DFT results

## Pt6Ni2CoTi3 (P4/mmm), V_Ni^0 defect, Ni-rich chemical potentials
DFT (r2SCAN) results
defect formation energy: 1.49 eV

## TaZr2N3 (I4/mmm)
DFT (r2SCAN) results
volume: 11.5 Å³/atom

## RhAs11S12Br12 (P1), (100) surface
r²SCAN+rVV10 results
surface energy: 0.20 J/m2

## Pd4In3GaSb4 (P-43m)
DFT (r2SCAN) results
energy of formation: -0.39 eV/atom

## GaIn2O4 (Fd-3m)
DFT (r2SCAN) results
shear modulus: 50 GPa
Young's modulus: 135 GPa

## Pd5B (P2_1/c)
RPBE results
adsorption energy of H by RPBE: -0.27 eV
adsorption energy of OH by RPBE: -0.14 eV
adsorption energy of H less that of OH by RPBE: -0.13 eV

## Zr24SbO47 (P1)
DFT (r2SCAN) results
density: 5.89 g/cm³
cohesive energy: 7.37 eV/atom

## VBiPbO5 (C2/m)
DFT (r2SCAN) results
energy of formation: -1.94 eV/atom

## LiLa3CdO6 (R-3c)
r²SCAN0 results
energy of formation: -3.04 eV/atom

## Sc2CrO6 (I-42m), (103) surface, on: anion
DFT (r2SCAN) results
adsorption energy of H on an anion: -0.54 eV

## Cr2AlY2F15 (R-3c)
DFT (r2SCAN) results
net moment: 0.00 μB/atom

## CuLuO2(01-12) surface (R-3m), against: GaAs
band alignment (HSE06, as a correction to r²SCAN+rVV10) results
barrier for electrons from GaAs by HSE06 at the most stable face: 2.20 eV
barrier for holes from GaAs by HSE06 at the most stable face: 0.21 eV
limiting barrier from GaAs by HSE06: 0.21 eV

## MgRh2Si (Fm-3m)
r²SCAN+rVV10 results
density: 8.20 g/cm³
energy above competing phases: -14 meV/atom
cohesive energy: 5.37 eV/atom
states at Fermi level: 0.23 per eV per atom

## V15IrIn15AsO64 (P1)
DFT (r2SCAN) results
volume: 11.0 Å³/atom

## AgTaO3 (C2/m)
hybrid DFT (HSE06) results
calculated band gap: 3.43 eV

## SrKSiTe3(010) surface (Cmce)
DFT (r2SCAN) results
ionization energy: 4.73 eV

## CoFeTa(110) surface (Imma)
DFT (r2SCAN) results
surface energy: 2.91 J/m2

## Mn10Si9BN20 (I-4)
DFT (r2SCAN) results
calculated band gap: 0.00 eV

## BaNb2O3 (I4/mmm)
DFT (r2SCAN) results
volume: 14.9 Å³/atom

## RhLaGe (P4/nmm)
DFT (r2SCAN) results
energy of formation: -0.93 eV/atom

## GeO2 (Ia-3d)
DFT (r2SCAN) results
bulk modulus: 89 GPa
experimental value: GeO2 (rutile, P42/mnm): bulk modulus 257.6 GPa (ultrasonics)

## SnAlLiSiN4 (I-4)
DFT (r2SCAN) results
density: 4.44 g/cm³
energy above competing phases: 49 meV/atom
cohesive energy: 4.96 eV/atom

## CuNa3GeSi3 (Pmn2_1)
DFT (r2SCAN) results
shear modulus: 20.5 GPa
Young's modulus: 51.6 GPa

## Co2Ta2GeSi (I-42d)
DFT (r2SCAN) results
bulk modulus: 212 GPa

## Co4Ge3Si (R3)
DFT (r2SCAN) results
volume: 11.6 Å³/atom

## Nb3ScO6 (R-3)
DFT (r2SCAN) results
energy of formation: -2.87 eV/atom

## InZn12Cs7Se16 (P1)
r²SCAN+rVV10 results
bulk modulus: 28 GPa

## Ni3Co(10-11) surface (R-3m)
DFT (r2SCAN) results
surface energy: 2.45 J/m2

## Co4FeMnSi2 (P4/mmm), face: (0 0 1)
the study of a magnetic slab (r²SCAN) results
rise of the most magnetic element's moment at the face: 0.33 μB

## Lu2Co3Ga (P63/mmc), (11-23) surface
DFT (r2SCAN) results
surface energy: 1.82 J/m2

## SrBa2Si4 (P4_2/mnm)
DFT (r2SCAN) results
density: 3.76 g/cm³
energy above competing phases: 18 meV/atom
cohesive energy: 4.00 eV/atom

## WLaCaLiO6 (Pc)
PBE0 results
net moment: 0.00 μB/atom